RuIr$_2$Co (#139), (100) surface, slab thickness = 5.6 Å by N12 (remark: doubtful) → density of states within about 0.2 eV of the Fermi level 1.625 states/eV per atom
W3RuIr2 (P4/mmm), (101) surface, 10.7 Å film by HSE06 → density of states within about 0.2 eV of the Fermi level 0.631 states/eV per atom
ScNi$_2$Ge$_2$ (#139) by vdW-DF-C09 → density of states within about 0.2 eV of the Fermi level 0.755 states/eV per atom
Ru$_2$Co (#187), (11$\bar{2}$0) surface, slab thickness = 4.0 Å by HSE06 → density of states within about 0.2 eV of the Fermi level 0.392 states/eV per atom, spin polarisation near the Fermi level 21.16 %, largest spin moment on one atom 2.232 μB
MgMnGe (#129), (100) surface, slab thickness = 7.7 Å by PBEsol → density of states within about 0.2 eV of the Fermi level 0.673 states/eV per atom, spin polarisation near the Fermi level -4.09 %, largest spin moment on one atom 2.717 μB
HgSnBi$_2$ (#225) by LDA (remark: doubtful) → density of states within about 0.2 eV of the Fermi level 0.651 states/eV per atom, mean Fermi velocity 8.196 10⁵ m/s
BaPt$_4$Si$_4$ (#87), (100) surface, slab thickness = 4.2 Å by PBEsol (remark: doubtful) → density of states within about 0.2 eV of the Fermi level 0.468 states/eV per atom
Mg$_4$IrCu (#123) by HSE03 → density of states within about 0.2 eV of the Fermi level 0.253 states/eV per atom
HfTiCu (P4/mmm), (101) surface, 11.7 Å film by HISS → density of states within about 0.2 eV of the Fermi level 0.476 states/eV per atom
BaPdAgZn, (11$\bar{2}$0) slab, around 9 angstroms thick, outermost silver swapped out for copper by PBEsol → density of states within about 0.2 eV of the Fermi level 0.391 states/eV per atom
CoNi$_2$Sn$_4$ (#12), (110) surface, slab thickness = 3.8 Å by WC → density of states within about 0.2 eV of the Fermi level 0.925 states/eV per atom, spin polarisation near the Fermi level -52.13 %, largest spin moment on one atom 1.670 μB
MgYNi$_2$Si$_2$ (#164), (10$\bar{1}$0) surface, slab thickness = 10.5 Å by r2SCAN+rVV10 → density of states within about 0.2 eV of the Fermi level 0.626 states/eV per atom
Ni3Sn-type UPt$_3$ by LDA → density of states within about 0.2 eV of the Fermi level 1.812 states/eV per atom, spin polarisation near the Fermi level 64.78 %, largest spin moment on one atom 0.950 μB [observed: ordered moment 0.02 μB (MgCd3 type, for U, approximate value, neutron diffraction)]
Mg$_3$PdAu (#63), (110) surface, slab thickness = 9.0 Å by r²SCAN (remark: doubtful) → density of states within about 0.2 eV of the Fermi level 0.396 states/eV per atom
La$_3$In$_2$ (#71), (010) surface, slab thickness = 7.4 Å by mBEEF → density of states within about 0.2 eV of the Fermi level 1.095 states/eV per atom
Mg3Y3Au2Ga (P-62m), (10-10) surface, 19.7 Å film by PBEsol (remark: doubtful) → density of states within about 0.2 eV of the Fermi level 0.698 states/eV per atom